Computed values

Calculations on ordered InSe0.5S0.5 (P-3m1) (ε_biax = -0.5% in the (0001) plane) with PBE+D3(BJ) yield a strain normal to the (0001) plane of 0.345 %.
Calculations on In2AlAs2Sb (P3m1) with DFT-PBEsol yield a volume of 28 Å³ per atom.
Calculations on ordered Sn0.5Si0.5C (P3m1) (uniaxially strained by +3% along [1-100]) with GLLB-SC yield a hole mass (harmonic mean over directions) of 0.457 m_e.
With DFT (LDA), we obtain for BGaNSb (R3m) a volume of 15 Å³ per atom.